First-principles data

Q: What does r²SCAN give for AgTiO(AsO4) (space group C2/c)?
A: The volume is 12.3 Å³ per atom.

Task: estimate the r²SCAN result for Ta4GeSiC2 (space group P-6m2).
Answer: volume 13.9 Å³ per atom

Task: estimate the r²SCAN result for intermetallic Sc3AgAu2 (space group P4/mmm).
Answer: volume 19.5 Å³ per atom

Task: estimate the r²SCAN result for intermetallic Ta2NbRh (space group P4/mmm).
Answer: volume 16.9 Å³ per atom

Task: estimate the r²SCAN result for ZnWO3F2 (space group Cmcm).
Answer: volume 12.6 Å³ per atom

Task: estimate the r²SCAN result for strontium iridium oxide (Sr5Ir6O18) (space group Im-3).
Answer: volume 13.8 Å³ per atom

Task: estimate the r²SCAN result for Ag6ClF7 (space group R3).
Answer: volume 15.5 Å³ per atom

Q: What does r²SCAN give for Sr4Pt3Ge (space group Pmm2)?
A: The volume is 27.7 Å³ per atom.